Calculated properties

crystal	space group	system	method	remark	result
SrMg2Bi2O8	R-3	-	HSE	-	calculated smallest direct gap 2.534 eV
NbZrInC	P-3m1	-	PBEsol+DMFT	-	largest lasting moment of a d shell in the paramagnet 0.000 μB; largest instantaneous moment of a d shell 1.705 μB; mass enhancement of the quasiparticles 1.044
Sc4Bi2PSe	P4/mmm	-	LDA	-	formation energy -1.10 eV per atom
Cu4BeZnGe2Se6Te2	Pm	+0.8% biaxial strain in the (001) plane	GGA-PBEsol	-	energy relative to the unstrained cell 0.973 meV/atom; mean in-plane stress, positive in tension 0.965 GPa
Cu3InSb2	Cmcm	-	r²SCAN	-	volume 18.9 Å³ per atom
BaPb2Ag3O6	C2/m	-	HSE	-	density of states within about 0.4 eV of the Fermi level 0.148 states/eV per atom
Mn4FePtNi4	P4mm	-0.8% biaxial strain in the (001) plane	HISS	-	volume 13.3 Å³ per atom
Ir2HgGa	Pm-3m	-	r²SCAN	-	formation energy 0.10 eV per atom
ZrPdNi2Si4	Pm	-	GGA-PBEsol	-	mean distance from the Zr site to its 14 nearest neighbours 2.947 Å
Ti3Pt	Pm-3n	+1.5% shear strain between [110] and [001]	PET-OMAD-S (machine-learned potential)	-	energy relative to the unstrained cell 0.844 meV/atom; shear stress 1.155 GPa
Sc2NiAl4Ge2	I4/mmm	-	LAK	-	density of states within about 0.2 eV of the Fermi level 0.322 states/eV per atom
Na2MnSnSe4	I-4	-	TASK	-	largest spin moment on one atom 4.465 μB
HfMo4N4	I4/m	-	r²SCAN	-	density of states within about 0.2 eV of the Fermi level 0.424 states/eV per atom
CsTlSe	P4/nmm	-	GGA-PBEsol	without LO-TO splitting	highest zone-center phonon 109 cm⁻¹
C8H6Te2	P21/c	-	r2SCAN+D4	doubtful: the result may have an error that comes from the set-up or the analysis	electron effective mass 3.60 electron masses
ScZr2Au3Al3	Amm2	+2% biaxial strain in the (001) plane	MACE-MPA-0 (machine-learned potential)	-	energy relative to the unstrained cell 7.590 meV/atom; mean in-plane stress, positive in tension 3.182 GPa
Ni7PtSn8	P-3m1	-	SOGGA	-	density of states within about 0.4 eV of the Fermi level 0.468 states/eV per atom
Mn4Fe4Co	I4/mmm	-	GGA-PBEsol	-	density of states within about 0.2 eV of the Fermi level 1.199 states/eV per atom; spin polarisation near the Fermi level 30.09 %; largest spin moment on one atom 2.011 μB
ordered TiIn0.8Ga0.2	P4/mmm	-1.5% uniaxial strain along [110]	r²SCAN	-	mean transverse strain 0.484 %
Mn2Ir3Ge	P63/mmc	-	GGA-PBEsol	not the ground state	lowest optical phonon at the zone centre (negative if imaginary) -79.18 cm⁻¹
Ru2CoPt4Ti	P4/mmm	-	GGA-PBEsol	not the ground state	elastic constant C13 194.1 GPa; elastic constant C33 426.1 GPa; elastic constant C44 183.3 GPa; largest spin moment on one atom 1.807 μB; Poisson's ratio (Hill average) 0.269; longitudinal speed of sound in a polycrystal 5.428 km/s
CsBe4As3	P4/mmm	+1.5% uniaxial strain along [001]	HSE	-	lattice constant a 3.786 Å; lattice constant c 10.56 Å; density 4.320 g/cm³; mean distance to the nearest neighbour 2.455 Å; shortest distance from Be to its first shell of neighbours 2.253 Å; longest distance from Be to its first shell of neighbours 2.940 Å
zinc-blende magnesium selenide	F-43m	-	GGA-PBEsol	without LO-TO splitting	highest zone-center phonon 271 cm⁻¹
magnesium metastannate	P4mm	on the lattice of MgTiO3	rev-vdW-DF2	-	electron effective mass 0.24 electron masses